isolated slab with 6 metal-atom layers built from bulk ferroelectric Pca21 ZrO2 in the (100) orientation, polar axis along c, 1 O replaced by NH on each surface per 26 Å² cell by r2SCAN on r2SCAN+rVV10 geometries (remark: not checked against measurements; the bare film is only metastable) -> energy of reaction of the bare film with NH3 to release H2O, per O replaced by NH (exothermic if negative) 1.133 eV